Computed values

Within r²SCAN, interstitial hydrogen in amorphous InGaZnO₄ (q = -1, hydroxyl, r(O–Ga) = 1.92 Å, r(O–Zn) = 1.98 Å, r(H···O) = 1.71 Å for the next-nearest O) (remark: a learned potential made the glass; this method's wavenumbers just missed their lab check) is found to have an O-H stretching vibration wavenumber without anharmonic correction of 3321 cm^-1, an O-H bond length of 0.983 Å and a net Bader charge of H of 0.61 e.